Computed values

Interstitial He in Al3Sc (Pm-3m) (most stable site, He next to 6 Al) was studied in r2SCAN meta-GGA, where its shortest He-Al distance equals 2.21 Å and its distance of He from the nearest ideal Al site equals 2.04 Å.